Simulation summary

[DFT-r2SCAN] AlTa₂C MAX phase: ZPE-induced relative change in equilibrium volume = 0.44 % of volume, average atomic volume at 300 K = 14.37 Å3/atom, density at 300 K = 11.58 g/cm³, static bulk modulus = 207 GPa, B(0 K) = 203 GPa, B(300 K) = 201 GPa; vs measured: density = 11.46 g/cm³, bulk modulus = 251 GPa (MAX phase)
[DFT-r2SCAN] famatinite-type Cu₃AsSe₄: ZPE-induced relative change in equilibrium volume = 0.49 % of volume, average atomic volume at 300 K = 21.64 Å3/atom, density at 300 K = 5.58 g/cm³, static bulk modulus = 68 GPa, B(0 K) = 66 GPa, B(300 K) = 65 GPa; vs measured: density = 5.61 g/cm³